| compound | space group | case | functional | remark | result |
|---|---|---|---|---|---|
| reaction Cu(cyclo[CCH2CH2CHCHCH2CH2CH])(hfac)* → Cu(hfac)* + cyclo[CCH2CH2CHCHCH2CH2CH]* on Al-terminated θ-CuAl2(001) | - | hfac: hexafluoroacetylacetonate | r2SCAN+rVV10//rev-vdW-DF2 | this method puts whole depositions too far uphill; the surface itself rearranges | ΔrE for separately adsorbed species -0.46 eV |
| a-SiO₂ slab with 4.1 surface OH per nm² | - | reaction O-H* + SiH2I2 → O-SiHI2* + H2, 1.45 nm² cell | r2SCAN+rVV10 | one patch of a glass that a learned potential made; the slab has a lower form | Bader atomic charge of the Si atom taking part in the reaction, at the transition state 2.64 e |
| W-doped Mo(110) (one substitutional W in the topmost layer) | - | - | rev-vdW-DF2 | - | W height above the topmost atoms of the clean surface -0.01 Å; W displacement from the ideal lattice site 0.01 Å; W–Mo nearest-neighbour distance 2.64 Å; QTAIM charge of W -0.16 e; greatest distance moved by a host atom 0.01 Å |
| clean Cu(111) single-crystal surface | - | ordered monolayer of the carboxylic acid C3H6O2 (R-COOH → RCOO* + ½ H2, R = ethyl), 3.64 molecules per nm², 1 per cell | rev-vdW-DF2 | - | mean number of adsorbate–substrate bonds 2 per molecule; mean bond length between adsorbate O and surface Cu 2.00 Å |
| bixbyite indium oxide | - | S_O, charge +1, spin 1/2, about C1 symmetry, nucleus: In with 5 O at 2.08 to 2.34 Å and 1 S at 2.36 Å, 2.36 Å from the atom with the most spin | r2SCAN on HSE06 geometries | this charge is never the stable one | CQ(¹¹⁵In) -202 MHz; net spin within the atom's Voronoi cell -0.001 electrons |
| SiO2 on 4H-SiC(1-100) | - | Si atom (bonded to 1 H at 1.47 Å and 3 C at 1.86 to 1.89 Å; 0.4 Å into the 4H-SiC from the interface) in a stack | HSE06 ΔSCF | atoms' shifts narrowly missed their lab check; one small model of the interface; the frozen core made Si's shifts 12% too large in test molecules | ΔBE(Si 2p) vs. the 4H-SiC interior mean -0.30 eV |
| vacuum-separated ZrO₂ (111) slab containing 5 cation planes and constructed from the cubic structure (space group Fm-3m) | - | at -1.5% biaxial strain, bare, held to its symmetry | r2SCAN+rVV10 | not checked against measurements; keeps its phase only while its symmetry is held | separation of cation layers 1 and 2 (layer 1 outermost, mean of the two faces) 2.943 Å; separation of cation layers 2 and 3 (layer 1 outermost, mean of the two faces) 2.997 Å |
| gas-phase reaction Al(N(CH3)2)2Cp → Al(N(CH3)2)2 + Cp | - | - | a collision-limit estimate on ωB97M(2)//PBE0-D3(BJ) with Lindemann falloff | not checked against measurements | upper bound on the rate constant as log10(k/s⁻¹), 300 °C, 100 Pa N₂ -9.3 |
| amorphous In-Ga-Zn oxide (In:Ga:Zn = 4:1:1) | - | In atom (bonded to 6 O; 2.60 Å from the defect) at interstitial H (charge +1; as a hydroxyl; nearest metals In at 2.6 Å, Zn at 2.6 Å, In at 2.7 Å, In at 2.8 Å and Ga at 3.2 Å) | LAK on r2SCAN geometries | such values missed their lab check, which had only other elements; a learned potential made the glass | ¹¹⁵In quadrupolar coupling constant C_Q -134 MHz |
| clean (0001) facet of Ru | - | reaction RuCp2 → C10H9Ru* + H* (by C-H scission; RuCp2 = bis(cyclopentadienyl)ruthenium) at a full inhibitor layer of pyridine (bound by pyridine → pyridine*; 2.5 per nm²), less one molecule per cell,, 1.57 nm² cell | rev-vdW-DF2//r2SCAN+rVV10 | not checked against measurements | E(adsorbed products) − E(separated reactants) -0.98 eV |
| dinickel silicide | Pnma, no. 62 | hydrogen displaced off-center from the silicon lattice site | GGA-PBEsol | not checked against measurements | E_f − E_f,min for H sites, Ni-rich limit bounded by zero native defect formation energy 0.00 eV; E_f − E_f,min for H sites, Si-rich limit bounded by zero native defect formation energy 1.82 eV; relative formation energy of H (most stable site = 0) at chemical potentials midway between the two limits 0.55 eV |
| (100) HfF₄ with one additional HfF₄ unit | - | reaction Hf* + F* + HI(g) → HfI* + HF(g) at the added Hf atom (originally bonded to 6 F), 1.52 nm² cell | RPBE//r2SCAN+rVV10 | not checked against measurements | ligand-uptake reaction energy 0.46 eV |